First-principles data

HSE06 on r²SCAN geometries run on amorphous In-Zn mixed oxide with a molar In-to-Zn ratio of 1:2, Zn atom (neighbours O at 1.99, 2.08, 2.11 and 2.20 Å; H at 1.62 Å; nearest metal Zn at 3.05 Å; 1.62 Å from the defect) at an O vacancy holding two H (charge 0; as two H on metals; the missing O was bonded to 1 In and 3 Zn; nearest metals Zn at 1.8 Å, In at 1.8 Å, Zn at 2.2 Å, Zn at 2.7 Å and In at 3.2 Å) (remark: such values missed their lab check; a learned potential made the glass) finished: ⁶⁷Zn quadrupole coupling C_Q (eQV_zz/h) = -22.8 MHz, electric field gradient asymmetry parameter = 0.74
DFT-r2SCAN run on Nb in Im-3m, free-standing 1.17 nm thick (110) film, 5 atomic layers, with 6.4 N atoms/nm² adsorbed in an ordered layer on the top face, 300 K, current along [001] (remark: not checked against measurements; magnetic here, unlike the bulk, perhaps spuriously; functionals differ widely on its moments) finished: Sharvin conductance per width G_Sh/W at a Fermi-level offset of -0.2 eV = 20.5 G₀/nm, Sharvin conductance per width G_Sh/W at a Fermi-level offset of -0.1 eV = 19.3 G₀/nm, Sharvin conductance per width G_Sh/W at a Fermi-level offset of +0.1 eV = 17.7 G₀/nm, Sharvin conductance per width G_Sh/W at a Fermi-level offset of +0.2 eV = 18.4 G₀/nm
harmonic transition-state theory on optB88-vdW//rev-vdW-DF2 run on SiF3CH3* dissociation to SiF2CH3* and F* on C54-phase TiSi2(131) with mixed Si/Ti termination (indexed with a < b < c) (remark: the same calculation in rev-vdW-DF2 missed its lab check on barriers; DFT didn't follow the whole path) finished: log10 of the forward rate constant in s⁻¹ at 200 °C = 9.0, log10 of the forward rate constant in s⁻¹ at 300 °C = 9.6, log10 of the forward rate constant in s⁻¹ at 400 °C = 10.0, log10(k_rev/s⁻¹) at 300 °C, per site at unit coverages = 1.3, log10 of the reactive sticking probability at 300 °C = -0.1
transition-state theory on HSE06-D3(BJ)//r²SCAN+rVV10 run on otherwise clean Si(001)-2×1, reaction SiHCl2* → SiHCl* + Cl* (decomposition of an adsorbed fragment; the group's Cl moves to a surface Si atom that is three or more bonds from its site, and its Si atom bonds to a surface Si atom that is two bonds from its site) at the two atoms of one dimer (Si-SiHCl2 and Si-H), 2.36 nm² cell (remark: r2SCAN+rVV10 missed its lab check on barriers; a state with two lone dangling bonds may have a lower, spin-polarized form; the reference surface relaxed to a lower form) finished: lg(k/s⁻¹) at 400 °C = 7.8, lg(k/s⁻¹) at 600 °C = 8.8, lg(k/s⁻¹) at 800 °C = 9.5, lg(k/s⁻¹) at 1000 °C = 9.9
r²SCAN ΔSCF on r²SCAN+rVV10 geometries run on hydroxylated α-cristobalite SiO2(101) (single silanols, 4.9 OH/nm²), Cl atom (in Cl3V; bonded to V) of the adsorbed product of the step O-H* + VCl4 → O-VCl3* + HCl, surface coverage 0.61 nm⁻² (remark: its lab check passed, but had no case like this; the product may have lower forms) finished: Cl 2p3/2 core-level binding energy (CLBE, from the surface's pre-adsorption vacuum level, aligned to one measured peak) = 204.17 eV
r²SCAN+rVV10 run on Ti(0001) with a terrace F density of 7.6 per nm², etch step *TiF2 + *F → TiF3(g) (the Ti is an adatom, and takes F from the terrace), 1.19 nm² supercell (remark: r2SCAN+rVV10's magnetism here may be an artefact) finished: ZPE(TS) − ZPE(IS) = -0.04 eV
RPBE//rev-vdW-DF2 run on elementary step TaBr5* → TaBr4* + Br* on TaSi2(10-12) (Si termination) with CH3 pre-adsorbed at 6.5 per nm², supercell area of 1.53 nm² (remark: the surface itself rearranges; the saddle has no imaginary mode on a rigid slab; the layer rearranges into a higher form than its reference, and a lower one may exist; getting through the layer probably has a higher barrier; the reactant is unbound in this method, so this means little) finished: forward activation barrier from the adsorbed reactant = 2.61 eV
DFT-r2SCAN run on In-Ga-Zn oxide (amorphous, 2:3:1 metal atomic ratio), In atom (bonded to 6 O; 3.90 Å from the defect) at interstitial H (charge -1; as H on metal; nearest metals In at 1.8 Å, Ga at 1.9 Å, In at 2.5 Å, Zn at 2.6 Å and In at 3.2 Å) (remark: not checked against measurements; a learned potential made the glass; usually not the lowest form at this charge; without the cell's charged background, about 0.2 eV higher per unit of positive charge; with the core hole its sign may differ) finished: initial-state indium 1s core-electron binding energy minus its mean value in the film without defects = -0.36 eV, defect-induced initial-state shift in the In 1s binding energy of the same atom = -0.35 eV